Simulation summary

- MgIr2O6 (space group P-31m): r2SCAN meta-GGA modulus of rigidity (G) 64 GPa, E 165 GPa
- tetragonal Fe5Al2Si (space group I4/mmm): r2SCAN meta-GGA modulus of rigidity (G) 73 GPa, E 188 GPa
- sigma-phase Nb2Al: r2SCAN meta-GGA ρ_calc 6.89 g cm⁻³, energy relative to competing phases -58 meV per atom, cohesive energy of the solid 5.83 eV/atom, electronic density of states at the Fermi level N(E_F) 0.61 per eV per atom; vs observed: density 6.895 g/cm³ (X-ray)
- CuGePTe (space group R3m): r2SCAN+rVV10 enthalpy of formation 0.0 eV/atom
- orthorhombic CdBe2Se3 (space group Cmc21), carriers: holes: HSE06 with spin-orbit coupling where it matters, averaged at 300 K, over all directions HSE06 mean hole effective mass m_h* 0.67 m₀
- rhombohedral Ti8ON3 (space group R-3m), spin-paired calculation: r2SCAN meta-GGA calculated bandgap 0.0 eV
- monoclinic Na2Ti3O7 (space group P21/m): HSE06 hybrid DFT net magnetic moment μ 0.0 Bohr magnetons per atom
- Ti5Co2Zn4 (space group I4/mmm): r2SCAN meta-GGA modulus of rigidity (G) 65 GPa, E 167 GPa
- monoclinic Fe9Ir3B4 (space group Pm): r2SCAN meta-GGA net magnetic moment μ 1.5 Bohr magnetons per atom
- ScBO3 (space group C2/c), neutral O vacancy, O-rich: r2SCAN meta-GGA defect formation energy 5.8 eV
- tetragonal PuHgBi2 (space group P4/nmm): r2SCAN meta-GGA ρ_calc 12.61 g cm⁻³, energy relative to competing phases 31 meV per atom, cohesive energy of the solid 2.46 eV/atom, electronic density of states at the Fermi level N(E_F) 0.78 per eV per atom
- Hf2CuSi2 (space group C2/m): r2SCAN meta-GGA modulus of rigidity (G) 101 GPa, E 250 GPa
- D03 Cu3Al(110) surface: the study of adsorption in HSE06+D4 (starting from r2SCAN's structures) S adsorption energy (HSE06+D4) -1.87 eV
- trigonal Mn5Al (space group P-3m1): r2SCAN meta-GGA ρ_calc 5.77 g cm⁻³, energy relative to competing phases 7 meV per atom, cohesive energy of the solid 3.41 eV/atom, electronic density of states at the Fermi level N(E_F) 0.61 per eV per atom
- IrB26N27 (space group Cm): HSE06 hybrid DFT calculated bandgap 3.3 eV
- rhombohedral Ba7Sn(BO3)6 (space group R-3): HSE06 hybrid DFT calculated E_g^dir 5.50 eV, calculated band-gap energy (incl. SOC) 5.43 eV
- monoclinic Ba2CrO4 (space group P21/c): HSE06 hybrid DFT calculated E_g^dir 3.36 eV, ρ_calc 5.41 g cm⁻³, energy relative to competing phases -37 meV per atom
- orthorhombic Rb2AgVS4 (space group Fddd): r2SCAN+rVV10 ρ_calc 3.46 g cm⁻³, energy relative to competing phases -29 meV per atom, cohesive energy of the solid 3.88 eV/atom
- ScSn2 (space group I41/amd), (114) surface: r2SCAN meta-GGA surface formation energy 0.8 J m⁻²
- orthorhombic Ti2Ni3Cu3 (space group Pmm2): r2SCAN meta-GGA modulus of rigidity (G) 70 GPa, E 186 GPa
- tetragonal Cu2MgGeSe4 (space group I-4): r2SCAN+rVV10 cell volume per atom 22 Å³/atom
- tetragonal rutile SnO2, gap: G0W0, wavelength: 589, thickness: 500: an independent-particle absorption spectrum (r2SCAN, shifted to G0W0's gap) calculated offset of the absorption edge above E_g 0.78 eV, index of refraction at 589 nm 1.94, optical anisotropy Δn (589 nm) 0.075; vs observed: refractive index 2 (at 589 nm), size of the birefringence 0.096 (cassiterite, at 589 nm, mean value, natural mineral)
- monoclinic Sr3Al2As4 (space group C2/c): r2SCAN meta-GGA cell volume per atom 27 Å³/atom
- orthorhombic Gd2SnO5 (space group Pnma): r2SCAN meta-GGA (remark: the magnetic order is undecided) net magnetic moment μ 0.0 Bohr magnetons per atom